Computed values

1. dititanium trioxide (Ti<sub>2</sub>O<sub>3</sub>) (C2/c), u: 8.0, double counting: following, bands: r2scan, kelvin: 600, wavelength: 633: r²SCAN+DMFT at 600 K with U = 8 eV and no U on the anions (remark: as a metal, which may be false) paramagnet's gap in DMFT's optics 0.0 eV, reflectance at 633 nm by DMFT 20 %, absorption coefficient at 633 nm by DMFT 18.6 per μm, weight of the conductivity under 0.5 eV by DMFT, as a share of the bands' 100 %, solar absorptance of a metal's flat surface by DMFT 59 %, daylight transmittance of a metal's 10 nm film by DMFT 83 %; vs experiment: Ti2O3 (R-3c): band gap 0.1 eV
2. CuC<sub>5</sub>O<sub>2</sub>N<sub>2</sub>H<sub>3</sub>Br (Pmc2<sub>1</sub>), double counting: following, kelvin: 600, wavelength: 633: r²SCAN+DMFT at 600 K with no U on the anions paramagnet's gap in DMFT's optics 0.0 eV, reflectance at 633 nm by DMFT 11 %
3. Mn<sub>2</sub>HTe (P2<sub>1</sub>), double counting: fixed, bands: r2scan, kelvin: 600, wavelength: 5000: r²SCAN+DMFT at 600 K with no U on the anions and a fixed double counting paramagnet's gap in DMFT's optics 0.0 eV, reflectance at 5000 nm by DMFT 64 %, absorption coefficient at 5000 nm by DMFT 11.8 per μm, weight of the conductivity under 0.5 eV by DMFT, as a share of the bands' 49 %, solar absorptance of a flat surface by DMFT 62 %, daylight transmittance of a metal's 10 nm film by DMFT 48 %
4. RuIr<sub>2</sub>O<sub>6</sub> (ruthenium iridium oxide) (P4<sub>2</sub>/mnm), double counting: following, bands: r2scan, kelvin: 600, wavelength: 633: r²SCAN+DMFT at 600 K with no U on the anions paramagnet's gap in DMFT's optics 0.0 eV, reflectance at 633 nm by DMFT 37 %, absorption coefficient at 633 nm by DMFT 35.6 per μm, weight of the conductivity under 0.5 eV by DMFT, as a share of the bands' 102 %, solar absorptance of a metal's flat surface by DMFT 57 %, daylight transmittance of a 10 nm film by DMFT 74 %
5. ScTi<sub>2</sub>N<sub>3</sub> (scandium titanium nitride) (Immm), double counting: fixed, bands: r2scan, kelvin: 600, wavelength: 633: r²SCAN+DMFT at 600 K with no U on the anions and a fixed double counting paramagnet's gap in DMFT's optics 0.0 eV, reflectance at 633 nm by DMFT 54 %, absorption coefficient at 633 nm by DMFT 34.8 per μm, weight of the conductivity under 0.5 eV by DMFT, as a share of the bands' 90 %, solar absorptance of a metal's flat surface by DMFT 40 %, daylight transmittance of a metal's 10 nm film by DMFT 77 %
6. LiTiO2 (I41/amd), double counting: following, bands: r2scan, kelvin: 600, wavelength: 633: r²SCAN+DMFT at 600 K with no U on the anions paramagnet's gap in DMFT's optics 0.0 eV, reflectance at 633 nm by DMFT 59 %, daylight transmittance of a 10 nm film by DMFT 88 %
7. MnVO<sub>3</sub>-II, double counting: following, bands: r2scan, kelvin: 600, wavelength: 5000: r²SCAN+DMFT at 600 K with no U on the anions paramagnet's gap in DMFT's optics 0.0 eV, reflectance at 5000 nm by DMFT 87 %, absorption coefficient at 5000 nm by DMFT 23.2 per μm, weight of the conductivity under 0.5 eV by DMFT, as a share of the bands' 44 %, solar absorptance of a flat surface by DMFT 75 %, daylight transmittance of a metal's 10 nm film by DMFT 74 %
8. KCo<sub>2</sub>S<sub>2</sub> (potassium cobalt sulfide) (I4/mmm), double counting: fixed, bands: r2scan, kelvin: 600, wavelength: 5000: r²SCAN+DMFT at 600 K with no U on the anions and a fixed double counting paramagnet's gap in DMFT's optics 0.0 eV, reflectance at 5000 nm by DMFT 83 %, absorption coefficient at 5000 nm by DMFT 21.6 per μm, weight of the conductivity under 0.5 eV by DMFT, as a share of the bands' 87 %, solar absorptance of a flat surface by DMFT 61 %, daylight transmittance of a metal's 10 nm film by DMFT 78 %
9. TiVO4 (Cmmm), double counting: following, bands: r2scan, kelvin: 600, wavelength: 5000: r²SCAN+DMFT at 600 K with no U on the anions paramagnet's gap in DMFT's optics 0.0 eV, reflectance at 5000 nm by DMFT 85 %, absorption coefficient at 5000 nm by DMFT 19.6 per μm, weight of the conductivity under 0.5 eV by DMFT, as a share of the bands' 54 %, solar absorptance of a metal's flat surface by DMFT 77 %, daylight transmittance of a metal's 10 nm film by DMFT 76 %
10. β-pyrochlore CsW<sub>2</sub>O<sub>6</sub>, double counting: following, kelvin: 600, wavelength: 633: r²SCAN+DMFT at 600 K with no U on the anions paramagnet's gap in DMFT's optics 0.0 eV, reflectance at 633 nm by DMFT 8 %, absorption coefficient at 633 nm by DMFT 7.5 per μm, weight of the conductivity under 0.5 eV by DMFT, as a share of the bands' 82 %, solar absorptance of a metal's flat surface by DMFT 81 %, daylight transmittance of a metal's 10 nm film by DMFT 90 %
11. D019 Fe<sub>3</sub>Sn (P6<sub>3</sub>/mmc), double counting: fixed, bands: r2scan, kelvin: 600, wavelength: 5000: r²SCAN+DMFT at 600 K with a fixed double counting paramagnet's gap in DMFT's optics 0.0 eV, reflectance at 5000 nm by DMFT 83 %, absorption coefficient at 5000 nm by DMFT 27.2 per μm, weight of the conductivity under 0.5 eV by DMFT, as a share of the bands' 63 %, solar absorptance of a flat surface by DMFT 41 %, daylight transmittance of a metal's 10 nm film by DMFT 25 %
12. NbMn intermetallic (Pm-3m), double counting: fixed, bands: r2scan, kelvin: 600, wavelength: 5000: r²SCAN+DMFT at 600 K with a fixed double counting paramagnet's gap in DMFT's optics 0.0 eV, reflectance at 5000 nm by DMFT 95 %, absorption coefficient at 5000 nm by DMFT 45.9 per μm, weight of the conductivity under 0.5 eV by DMFT, as a share of the bands' 90 %, solar absorptance of a flat surface by DMFT 36 %, daylight transmittance of a metal's 10 nm film by DMFT 10 %
13. Mn<sub>2</sub>HS (Cmcm), double counting: fixed, bands: r2scan, kelvin: 600, wavelength: 5000: r²SCAN+DMFT at 600 K with no U on the anions and a fixed double counting paramagnet's gap in DMFT's optics 0.0 eV, reflectance at 5000 nm by DMFT 69 %, absorption coefficient at 5000 nm by DMFT 14.6 per μm, weight of the conductivity under 0.5 eV by DMFT, as a share of the bands' 42 %, solar absorptance of a flat surface by DMFT 57 %, daylight transmittance of a metal's 10 nm film by DMFT 46 %
14. Ca<sub>2</sub>Ti<sub>3</sub>N<sub>5</sub> (calcium titanium nitride) (R-3m), double counting: following, bands: r2scan, kelvin: 600, wavelength: 5000: r²SCAN+DMFT at 600 K with no U on the anions paramagnet's gap in DMFT's optics 0.0 eV, reflectance at 5000 nm by DMFT 81 %, absorption coefficient at 5000 nm by DMFT 24.7 per μm, weight of the conductivity under 0.5 eV by DMFT, as a share of the bands' 94 %, solar absorptance of a flat surface by DMFT 67 %, daylight transmittance of a metal's 10 nm film by DMFT 57 %
15. Mn<sub>2</sub>NH (R-3m), j: 1.1, double counting: fixed, bands: r2scan, kelvin: 600, wavelength: 5000: r²SCAN+DMFT at 600 K with J = 1.1 eV, no U on the anions and a fixed double counting paramagnet's gap in DMFT's optics 0.0 eV, reflectance at 5000 nm by DMFT 76 %, absorption coefficient at 5000 nm by DMFT 18.5 per μm, weight of the conductivity under 0.5 eV by DMFT, as a share of the bands' 30 %, solar absorptance of a metal's flat surface by DMFT 50 %, daylight transmittance of a metal's 10 nm film by DMFT 34 %
16. CsCo<sub>2</sub>As<sub>2</sub> (cesium cobalt arsenide) (I4/mmm), double counting: fixed, bands: pbesol, kelvin: 600, wavelength: 5000: PBEsol+DMFT at 600 K with no U on the anions and a fixed double counting paramagnet's gap in DMFT's optics 0.0 eV, reflectance at 5000 nm by DMFT 82 %, absorption coefficient at 5000 nm by DMFT 25.7 per μm, weight of the conductivity under 0.5 eV by DMFT, as a share of the bands' 94 %, solar absorptance of a metal's flat surface by DMFT 58 %, daylight transmittance of a metal's 10 nm film by DMFT 50 %
17. TaV<sub>3</sub>O<sub>6</sub> (tantalum vanadium oxide) (R3), double counting: fixed, bands: r2scan, kelvin: 600, wavelength: 633: r²SCAN+DMFT at 600 K with no U on the anions and a fixed double counting (remark: as a metal, which may be false) paramagnet's gap in DMFT's optics 0.0 eV, reflectance at 633 nm by DMFT 19 %, absorption coefficient at 633 nm by DMFT 12.1 per μm, weight of the conductivity under 0.5 eV by DMFT, as a share of the bands' 18 %, solar absorptance of a metal's flat surface by DMFT 80 %, daylight transmittance of a metal's 10 nm film by DMFT 70 %
18. Ti<sub>4</sub>N<sub>5</sub> (titanium nitride) (I4/m), double counting: following, bands: r2scan, kelvin: 600, wavelength: 5000: r²SCAN+DMFT at 600 K with no U on the anions paramagnet's gap in DMFT's optics 0.0 eV, reflectance at 5000 nm by DMFT 92 %, absorption coefficient at 5000 nm by DMFT 31.9 per μm, weight of the conductivity under 0.5 eV by DMFT, as a share of the bands' 92 %, solar absorptance of a flat surface by DMFT 63 %, daylight transmittance of a metal's 10 nm film by DMFT 43 %
19. Mg4Ti3TaN8 (R-3m), double counting: following, bands: r2scan, kelvin: 600, wavelength: 5000: r²SCAN+DMFT at 600 K with no U on the anions paramagnet's gap in DMFT's optics 0.0 eV, reflectance at 5000 nm by DMFT 92 %, absorption coefficient at 5000 nm by DMFT 27.5 per μm, weight of the conductivity under 0.5 eV by DMFT, as a share of the bands' 96 %, solar absorptance of a flat surface by DMFT 72 %, daylight transmittance of a metal's 10 nm film by DMFT 72 %
20. Ti<sub>3</sub>TaO<sub>8</sub> (titanium tantalum oxide) (P-4m2), double counting: following, bands: r2scan, kelvin: 600, wavelength: 633: r²SCAN+DMFT at 600 K with no U on the anions paramagnet's gap in DMFT's optics 0.0 eV, reflectance at 633 nm by DMFT 8 %, absorption coefficient at 633 nm by DMFT 5.3 per μm, weight of the conductivity under 0.5 eV by DMFT, as a share of the bands' 90 %, solar absorptance of a metal's flat surface by DMFT 79 %, daylight transmittance of a 10 nm film by DMFT 92 %
21. Zn<sub>6</sub>Mn<sub>5</sub>Ge<sub>3</sub>N<sub>14</sub> (P3), double counting: following, bands: r2scan, kelvin: 600, wavelength: 5000: r²SCAN+DMFT at 600 K with no U on the anions paramagnet's gap in DMFT's optics 0.0 eV, reflectance at 5000 nm by DMFT 66 %, absorption coefficient at 5000 nm by DMFT 12.1 per μm, weight of the conductivity under 0.5 eV by DMFT, as a share of the bands' 64 %, solar absorptance of a metal's flat surface by DMFT 70 %, daylight transmittance of a metal's 10 nm film by DMFT 61 %
22. TiTaO<sub>4</sub> (titanium tantalum oxide) (Cmm2), double counting: fixed, bands: r2scan, kelvin: 600, wavelength: 5000: r²SCAN+DMFT at 600 K with no U on the anions and a fixed double counting paramagnet's gap in DMFT's optics 0.0 eV, reflectance at 5000 nm by DMFT 72 %, absorption coefficient at 5000 nm by DMFT 13.4 per μm, weight of the conductivity under 0.5 eV by DMFT, as a share of the bands' 44 %, solar absorptance of a metal's flat surface by DMFT 83 %, daylight transmittance of a metal's 10 nm film by DMFT 85 %
23. Sr3LaTi4N8 (P4mm), double counting: following, bands: r2scan, kelvin: 600, wavelength: 5000: r²SCAN+DMFT at 600 K with no U on the anions paramagnet's gap in DMFT's optics 0.0 eV, reflectance at 5000 nm by DMFT 92 %, absorption coefficient at 5000 nm by DMFT 25.7 per μm, weight of the conductivity under 0.5 eV by DMFT, as a share of the bands' 98 %, solar absorptance of a flat surface by DMFT 74 %, daylight transmittance of a metal's 10 nm film by DMFT 75 %
24. trirutile Ta<sub>2</sub>VO<sub>6</sub>, u: 4.0, double counting: following, bands: r2scan, kelvin: 600, wavelength: 633: r²SCAN+DMFT at 600 K with U = 4 eV and no U on the anions paramagnet's gap in DMFT's optics 1.5 eV, reflectance at 633 nm by DMFT 20 %, absorption coefficient at 633 nm by DMFT 3.1 per μm, photon energy at which an insulator's absorption reaches 5 per μm by DMFT 2.1 eV, solar absorptance of an insulator's 200 nm film by DMFT 35 %
25. ScTiN<sub>2</sub> (scandium titanium nitride) (R-3m), double counting: following, bands: r2scan, kelvin: 600, wavelength: 633: r²SCAN+DMFT at 600 K with no U on the anions paramagnet's gap in DMFT's optics 0.0 eV, reflectance at 633 nm by DMFT 35 %, absorption coefficient at 633 nm by DMFT 27.7 per μm, weight of the conductivity under 0.5 eV by DMFT, as a share of the bands' 97 %, solar absorptance of a metal's flat surface by DMFT 45 %, daylight transmittance of a 10 nm film by DMFT 74 %
26. Sc3Ti4N8 (R-3m), double counting: following, bands: r2scan, kelvin: 600, wavelength: 5000: r²SCAN+DMFT at 600 K with no U on the anions paramagnet's gap in DMFT's optics 0.0 eV, reflectance at 5000 nm by DMFT 94 %, absorption coefficient at 5000 nm by DMFT 34.6 per μm, weight of the conductivity under 0.5 eV by DMFT, as a share of the bands' 97 %, solar absorptance of a flat surface by DMFT 66 %, daylight transmittance of a metal's 10 nm film by DMFT 56 %
27. MgV<sub>2</sub>N<sub>3</sub> (magnesium vanadium nitride) (P6<sub>3</sub>/mcm), double counting: following, bands: r2scan, kelvin: 600, wavelength: 5000: r²SCAN+DMFT at 600 K with no U on the anions paramagnet's gap in DMFT's optics 0.0 eV, reflectance at 5000 nm by DMFT 67 %, absorption coefficient at 5000 nm by DMFT 11.8 per μm, weight of the conductivity under 0.5 eV by DMFT, as a share of the bands' 166 %, solar absorptance of a flat surface by DMFT 56 %, daylight transmittance of a metal's 10 nm film by DMFT 36 %
28. LaNb<sub>2</sub>O<sub>6</sub> (lanthanum niobium oxide) (Pmma), double counting: following, kelvin: 600, wavelength: 633: r²SCAN+DMFT at 600 K with no U on the anions paramagnet's gap in DMFT's optics 0.0 eV
29. HfMn2Co3Sb3 (Imm2), double counting: fixed, bands: r2scan, kelvin: 600, wavelength: 5000: r²SCAN+DMFT at 600 K with no U on the anions and a fixed double counting paramagnet's gap in DMFT's optics 0.0 eV, reflectance at 5000 nm by DMFT 72 %, absorption coefficient at 5000 nm by DMFT 15.1 per μm, weight of the conductivity under 0.5 eV by DMFT, as a share of the bands' 61 %, solar absorptance of a flat surface by DMFT 51 %, daylight transmittance of a metal's 10 nm film by DMFT 31 %
30. HgNiMn<sub>2</sub>O<sub>6</sub> (mercury nickel manganese oxide) (R-3), u: 7.8, double counting: following, bands: r2scan, kelvin: 600, wavelength: 633: r²SCAN+DMFT at 600 K with U = 7.8 eV and no U on the anions paramagnet's gap in DMFT's optics 1.5 eV, reflectance at 633 nm by DMFT 28 %, absorption coefficient at 633 nm by DMFT 11.7 per μm, photon energy at which an insulator's absorption reaches 5 per μm by DMFT 1.7 eV, solar absorptance of an insulator's 200 nm film by DMFT 54 %